Calculated properties

At the PET-MAD (a learned potential) level, P diffusion via the C–O–Si⁴⁺ path at a +4.4%-strained Si(110)/SiO2 interface (model A, C on a Si³⁺ site, across site 19, ∠Si–O–Si = 143°) shows an energy change in the hop of 3.45 eV and a migration barrier of 4.08 eV.

According to r²SCAN (relaxing), a Σ3(112) grain boundary in Ir with H in hole 1 and Si for its tight atom has a segregation energy per defect of -0.386 eV, an excess volume of 1.00 Å and a specific resistance of 0.8966 fΩ m².